DFT results

## PtZn5Co3 (Imm2, no. 44)
PBEsol results
density of states within about 0.4 eV of the Fermi level: 0.852 states/eV per atom
spin polarisation near the Fermi level: -56.40 %
largest spin moment on one atom: 1.001 μB

## Sn2GeS2Se4 (P3m1, no. 156), Ga_Sn defect (next to 3 S and 3 Se), 1 in every 8 substituted
r2SCAN+D3(BJ) results
computed gap between filled and empty levels: 0.000 eV
computed widest gap near the Fermi level: 0.204 eV